Simulation summary

LAK on r2SCAN geometries run on amorphous In-Ga mixed oxide with a molar In-to-Ga ratio of 1:5, Ga atom (bonded to 4 O; 3.25 Å from the defect) at interstitial H (charge -1; as H on metal; nearest metals Ga at 1.5 Å, Ga at 2.2 Å, Ga at 2.6 Å, Ga at 3.2 Å and Ga at 3.3 Å) (remark: such values missed their lab check; a learned potential made the glass; usually not the lowest form at this charge) finished: ⁷¹Ga NMR quadrupolar coupling parameter C_Q = 21.8 MHz